compound & symmetry & case & method & remark & calculated band-gap energy [eV] & experimental value \\
\hline
Pt3CuNi4 & Pmm2 & - & hybrid DFT (HSE06) & - & 0.0 & - \\
P3-NaVS$_2$ & - & +1% uniaxial strain along [11-20] & DFT (PBEsol) & not the ground state & 0.0 & - \\
B2 CaO & - & - & hybrid DFT (HSE06) & - & 4.5 & CaO (NaCl type, Fm-3m): band gap = 7.0 eV (approximate value) \\
Li$_4$H$_{16}$Sb$_3$PC$_4$O$_{12}$ & P1, triclinic & - & rVV10 & doubtful: the cell isn't fully relaxed & 3.0 & - \\
Sn2TiS2Se4 & P3m1 & - & DFT (r2SCAN) & - & 0.2 & - \\
aluminum niobium oxide (AlNbO$_4$) & P2/c, monoclinic & - & hybrid DFT (HSE06) & - & 4.7 & - \\
V$_3$Al intermetallic & P6$_3$/mmc, hexagonal & - & HSEsol & - & 0.0 & V3Al (A15, Pm-3n): band gap = 0 eV (a metal, no gap) \\
HfTa$_2$S$_2$Se$_4$ & P3m1, trigonal & +4.5% biaxial strain in the (0001) plane & rev-vdW-DF2 & - & 0.0 & - \\
CsAlS2 & C2/c & on the lattice of CsAlSe2 & SCAN & - & 3.7 & - \\
AgIn$_2$LaBi$_2$ intermetallic & P$\bar{3}$m1, trigonal & on the lattice of AgLi2LaBi2 & hybrid DFT (HSE06) & - & 0.0 & - \\
InAl$_4$NAs$_4$ & R3m, rhombohedral & - & hybrid DFT (HSE06) & - & 0.0 & - \\
HfTa$_3$Nb$_2$Ru$_6$ intermetallic & P4mm, tetragonal & - & HISS & - & 0.0 & - \\